Simulation summary

AM05 run on LaMgPd2Zn (space group I-4m2) finished: density of states within about 0.2 eV of the Fermi level = 0.488 states/eV per atom
r2SCAN+SOC run on PtRh3 (space group Pm-3m) finished: density of states within about 0.2 eV of the Fermi level = 1.435 states/eV per atom, mean Fermi velocity = 4.027 10⁵ m/s
HSEsol+SOC run on La2TaNb3Ir4 (space group C222) finished: density of states within about 0.2 eV of the Fermi level = 0.528 states/eV per atom
GGA-PBEsol run on BaZnGa (space group Imm2), on the lattice of SrZnGa finished: density of states within about 0.2 eV of the Fermi level = 0.655 states/eV per atom, Drude plasma energy (mean over directions) = 3.019 eV, resistivity times mean free path, ρλ (mean over directions) = 21.36 10⁻¹⁶ Ω m²
r²SCAN run on V4NiZn (space group P4/mmm) finished: density of states within about 0.2 eV of the Fermi level = 0.911 states/eV per atom
r2SCAN-L run on Ga2SbBi (space group I-42d) finished: density of states within about 0.2 eV of the Fermi level = 0.022 states/eV per atom
PBEsol+SOC run on In2Al2N3As (space group R3m) finished: density of states within about 0.2 eV of the Fermi level = 0.158 states/eV per atom
OFR2 run on CuRh3Al4 (space group Pmmm) finished: density of states within about 0.2 eV of the Fermi level = 0.388 states/eV per atom